[r2SCAN+rVV10] OH-terminated α-cristobalite SiO2(101) with 4.9 single Si-OH groups per nm², band of the Hf-Cl stretch of Cl bonded to Hf (mixed with the bend of OH bonded to C and Hf; one mode per cell) at the reacting site after the step O-HfCl3* + glycol → O-HfCl2(OCH2CH2OH)* + HCl (earlier: HfCl4 binds at O-H and loses Cl as HCl), 1.6 nm² supercell (remark: the product may have lower forms): mean length of the stretching bonds = 2.359 Å, Cartesian force constant between the bond's two atoms (along the bond) = 11.8 eV/Å²